Simulation summary

| Crystal | Symmetry | Method | Im(ñ) of the film at 365 nm | Film n at 365 nm |
|---|---|---|---|---|
| LiFeP | P4/nmm | r²SCAN+rVV10, with independent particles | 1.79 | 2.06 |
| rock-salt praseodymium nitride | - | r²SCAN+rVV10 with the gap of HSE06, with independent particles | 1.01 | 2.43 |